DFT results

When the gas-phase dissociation Hthd → (CH3)3CC(O)CHC(OH)C(CH2)(CH3)2 + H (parent molecule: 2,2,6,6-tetramethyl-3,5-heptanedione (enol)) is calculated with ωB97M-V//ωB97X-D3(BJ) (remark: not checked against measurements), the D_0 is 4.35 eV.
We ran CCSD(T)//ωB97X-D3(BJ) on the unimolecular decomposition of SiH₃O(g) to SiH₃(g) and O(g) (parent molecule: siloxy radical) (remark: not checked against measurements) and found that its D_0 is 4.51 eV.
We ran r2SCAN-D4//ωB97X-D3(BJ) on the gas-phase dissociation MoH2 → MoH + H (remark: not checked against measurements) and found that its D_0 is 2.37 eV.
When the gas-phase dissociation tfac → CH3C(O)CHCO + CF3 (parent molecule: the neutral radical of the trifluoroacetylacetonato ligand) is calculated with PBE0-D3(BJ)//ωB97X-D3(BJ) (remark: not checked against measurements), the D_0 is 1.16 eV.
We ran ωB97M-V//ωB97X-D3(BJ) on the gas-phase dissociation B(SiH3)2 → B(SiH3) + SiH3 (remark: not checked against measurements; a structure keeps a stray imaginary mode) and found that its D_0 is 3.30 eV.
When the unimolecular decomposition of InOCl(g) to InCl(g) and O(g) is calculated with r2SCAN-D4//ωB97X-D3(BJ) (remark: not checked against measurements), the D_0 is 2.37 eV.
We ran B2GP-PLYP-D3(BJ)//ωB97X-D3(BJ) on the unimolecular decomposition of SiF₂BrI(g) to SiFBrI(g) and F(g) (remark: not checked against measurements) and found that its D_0 is 6.45 eV.
We ran PBE0-D3(BJ)//ωB97X-D3(BJ) on the gas-phase dissociation SiMe3(tBu) → SiMe2(tBu) + CH3 (remark: not checked against measurements) and found that its D_0 is 3.78 eV.
We ran CCSD(T)//ωB97X-D3(BJ) on the unimolecular decomposition of MoOF₃(g) to MoF₃(g) and O(g) (remark: not checked against measurements; some of this molecule's thresholds have a large triples correction) and found that its D_0 is 6.06 eV.
When the unimolecular decomposition of InOF(g) to InO(g) and F(g) is calculated with r2SCAN-D4//ωB97X-D3(BJ) (remark: not checked against measurements), the D_0 is 4.11 eV.
We ran B2GP-PLYP-D3(BJ)//ωB97X-D3(BJ) on the unimolecular decomposition of GeF₂Br(g) to GeFBr(g) and F(g) (remark: not checked against measurements) and found that its D_0 is 3.11 eV.
When the gas-phase dissociation WO2Br2 → WO2Br + Br is calculated with CCSD(T)//ωB97X-D3(BJ) (remark: not checked against measurements; some of this molecule's thresholds have a large triples correction), the D_0 is 3.93 eV.